wurtzite ZnO with Y on 12.5% of the cation sites and compensating vacancies on 6.25% of the cation sites (stress-free, one quasi-random Zn39Y6O48 cell) was studied in r2SCAN (remark: not checked against measurements), where its square of the thickness-mode electromechanical coupling factor kt equals 11.2 %.